With GGA-PBEsol, we obtain for monoclinic Pd2GeSi in P2_1, no. 4 ((001) in-plane biaxial strain of -0.8%) an atomic volume of 14.9 Å^3/atom.